Computed values

With Boltzmann equation in r2SCAN+rVV10, with Pb's mass set to 118.7, we obtain for PbS2 in P-3m1 (temperature: 300, mass of: Pb, mass: 118.7) a r2SCAN Boltzmann-transport lattice thermal conductivity κ_lat at 300 K, averaged over x, y and z, with the mass of one element artificially changed of 4.67 W m-1 K-1, a largest eigenvalue of κ_lat (r2SCAN, phonon BTE, T = 300 K, one element's mass altered) of 6.25 W m-1 K-1, a lattice thermal conductivity along the least conductive direction at 300 K (BTE, r2SCAN, one element's atomic mass modified) of 1.52 W m-1 K-1, a lattice thermal conductivity anisotropy κ_max/κ_min at 300 K with one element's mass changed (BTE, r2SCAN) of 4.12, a direction-averaged κL at 300 K without isotope scattering (r2SCAN phonon BTE, modified atomic mass for one element) of 4.68 W m-1 K-1 and a mean relative phonon linewidth at 300 K (BTE, r2SCAN, one element's mass changed) of 3.50 %.
Calculations on LiMgH3 in #161 with hybrid DFT (HSE06) yield a theoretical band gap of 5.1 eV.
Calculations on Zr3Zn3O in #227 with DFT (r2SCAN) yield a highest magnetic moment on any atom of 0.04 Bohr magnetons, a spontaneous magnetization of 0.03 T and a magnitude of the spin polarisation P at the Fermi energy of 9 %.
Calculations on Mg6FeO8 in Fm-3m with DFT (r2SCAN) yield a V/N of 10 A^3/atom.